Simulation summary

Calculations on the (100) surface of Ta2MoGa2 (P4/mbm) (10.0 Å film) with r2SCAN yield a density of states within about 0.2 eV of the Fermi level of 0.626 states/eV per atom.
Calculations on the (110) facet of cubic GaRhRuZr (F-43m) (6.6 Å slab) with HSE06 yield a calculated band gap of 0.00 eV.
Calculations on a neutral Ga vacancy (site 2 of 3) in Ga5AlP2Sb4 (P1) (24-atom cell, from the pure elements) with WC (remark: doubtful: it includes the strain energy of another functional's geometry) yield a defect formation energy of 2.55 eV.
Calculations on a neutral Te-on-Hf antisite in HfZrCTe (P-3m1) (32-atom cell) with OFR2 yield a density of states within about 0.4 eV of the Fermi level of 0.289 states/eV per atom.
With r2SCAN+D3(BJ), we obtain for the Sb_S defect (site 3 of 5) in trigonal PtS10Sn4 (P-3m1) (1-in-30 replacement) a lattice constant a of 3.641 Å, a lattice constant c of 29.27 Å, a mean distance from the doped site to its 3 nearest neighbours of 2.891 Å and a change in volume per atom of 1.410 %.
Calculations on Th4Cu3AgAs4O4 (I-42m) with MACE-MPA-0 (machine-learned potential) yield a transverse speed of sound in a polycrystal of 2.472 km/s and an elastic Debye temperature of 319.6 K.
With GAM, we obtain for the (010) surface of Sc4HfN5 (Immm) (6.7 Å film) (remark: doubtful: it includes the strain energy of another functional's geometry) a surface energy of 1.12 J/m².
With SCAN+rVV10, we obtain for a neutral S vacancy (next to 2 Cd and 2 Mg) in MgCd5S2Te4 (Cm) (24-atom cell, from the pure elements) (remark: doubtful: it includes the strain energy of another functional's geometry) a defect formation energy of 3.50 eV.